First-principles data

r2SCAN+rVV10 predicts that the (010) surface plane of Mg2 O3 Zn1 (Cmmm) (19.1 Å thick layer) has a calculated E_gap of 2.19 eV.